When CaScAu4Al2 in R-3m, rhombohedral is calculated with hybrid DFT (HSE06), the density of states within about 0.4 eV of the Fermi level is 0.331 states/eV per atom.

When the neutral Sb_Hf defect in Ca2HfZrSb4 in P2/m, monoclinic (32-site supercell, all Δμ = 0 relative to the elemental phases) is calculated with PET-OMat-S (machine-learned potential), the formation energy is 1.85 eV.

When the Pb_In defect in Sc4InAlN6 in Pmm2, orthorhombic (on 1 of 4 sublattice sites) is calculated with hybrid DFT (HSE06), the substitution energy is 3.16 eV.

We ran SevenNet-0 (machine-learned potential) on the Rh_Zn defect in wurtzite zinc oxide (on 1 of 18 sublattice sites) and found that its substitution energy is 2.93 eV.

We ran rMS-RPBEl on the (001) surface of Ba3AuAg3 in C2/m (15.9 Å film) and found that its work function is 2.21 eV.

When the (010) face of WSb2S in C2/m, monoclinic (7.9 Å thin film) is calculated with r2SCAN+SOC (remark: doubtful: it includes the strain energy of another functional's geometry), the surface energy is 0.91 J/m2.

When SrLa3Zn2 in P4/mmm, tetragonal is calculated with DFT-PBEsol, the density of states within about 0.2 eV of the Fermi level is 1.248 states/eV per atom, the shear modulus (Hill average) is 18.71 GPa, the Young's modulus (Hill average) is 46.89 GPa, the elastic constant C11 is 57.30 GPa, the elastic constant C12 is 23.90 GPa and the elastic constant C13 is 21.90 GPa.

When Zr3RuLiZn in I4/mmm, tetragonal is calculated with DFT (LDA), the density of states within about 0.4 eV of the Fermi level is 0.779 states/eV per atom.

When the (100) face of Mg7Zn2Al2 in C2/m, monoclinic (10.6 Å thin film) is calculated with hybrid DFT (HSE06), the work function is 3.72 eV.

We ran hybrid DFT (HSE06) on the Ca_Mg defect in wurtzite magnesium telluride (on 1 of 18 sublattice sites) and found that its computed widest gap near the Fermi level is 3.334 eV and its computed gap between filled and empty levels is 3.334 eV. In experiments on undoped MgTe (β, wurtzite, P63mc), the band gap is 3.49 eV (direct).

We ran DFT (r2SCAN) on the (110) surface of Rb2MgCdF6 in Fm-3m (9.0 Å film) and found that its surface energy is 0.93 J/m2.

We ran HISS on the (001) face of Au6In3Sb2 in P2_1/c, monoclinic (4.9 Å thin film) (remark: doubtful: the cells may differ in a second way, such as a distortion that only some of them made, so their differences needn't come from the stated change) and found that its density of states within about 0.2 eV of the Fermi level is 0.184 states/eV per atom.

We ran vdW-DF3-opt2 on Ca2AgN in Cmcm, orthorhombic (remark: doubtful: it includes the strain energy of another functional's geometry) and found that its formation energy is -0.77 eV/atom.

When Sn2BO3Br in P321 is calculated with DFT-PBEsol, the computed band gap is 2.47 eV.

When the neutral Si_B defect in YFe2BSi in I4mm, tetragonal (25-site supercell, all Δμ = 0 relative to the elemental phases) is calculated with r2SCAN+rVV10 (remark: doubtful: it includes the strain energy of another functional's geometry), the formation energy is -0.52 eV.

We ran DFT (r2SCAN) on Cs2MgCrH6 in P-3m1, trigonal and found that its electron effective mass is 1.51 m_e.

We ran r2SCAN+D3(BJ) on Sn3GeS4Se2Te2 in Cm, monoclinic and found that its formation energy is -0.31 eV/atom.

We ran DFT (LDA) on the (110) face of TiRuRhIn in F-43m, cubic (8.8 Å thin film) (remark: doubtful: it includes the strain energy of another functional's geometry) and found that its surface energy is 2.19 J/m2.

We ran DFT-PBEsol on the (010) face of Ag2GaS3 in Cc, monoclinic (6.0 Å thin film) and found that its density of states within about 0.2 eV of the Fermi level is 0.810 states/eV per atom.

We ran DFT-PBEsol on the (001) face of WSTe in F-43m, cubic (5.1 Å thin film) and found that its work function is 4.71 eV.

We ran DFT-PBEsol on the neutral C_i defect in Co2PtCu5 in Cmmm, orthorhombic (32 atoms/cell) and found that its density of states within about 0.4 eV of the Fermi level is 0.862 states/eV per atom, its spin polarisation near the Fermi level is -55.79 %, its net spin moment of the cell is 10.93 μB and its largest spin moment on one atom is 1.619 μB.

We ran BLYP on the F_O defect in La3BiO in R-3m, rhombohedral (on 1 of 7 sublattice sites) (remark: doubtful: it includes the strain energy of another functional's geometry) and found that its substitution energy is 0.91 eV.

We ran DFT-PBEsol on a thin (100)-oriented layer of SrScIn (ca. 7 Å thick, in the ordered crystal's own setting, outermost In sites occupied by Sn) and found that its density of states within about 0.2 eV of the Fermi level is 1.080 states/eV per atom.

When the (100) surface of Rb2PdH4 in I4/mmm (15.0 Å film) is calculated with DFT (r2SCAN), the ionization potential is 4.71 eV.